Calculated properties

Q: What does r2SCAN + transition-state theory give for interstitial H in amorphous InGaZnO4 of low density (5.24 g/cm³) (168-atom sample no. 6) (remark: a learned potential made the glass; the activation energy is too high, to judge by measurements)?
A: The log10 of the diffusivity's Arrhenius prefactor in cm²/s (charge +1, 100 to 400 °C) is -1.1.